Computed values

Compound; Symmetry; Method; Static refractive index n(0); ε_inf; Refractive index at 589 nm; Optical anisotropy Δn in the long-wavelength limit; Δn(589 nm); Constringence
NaAgF4; #140; r2SCAN shifted to the HSE06 gap; 1.70; 2.89; 1.75; 0.159; 0.181; 19
C16H22N2; #2; r2SCAN+rVV10 shifted to the HSE06 gap; 1.75; 3.06; 1.79; 0.298; 0.351; 23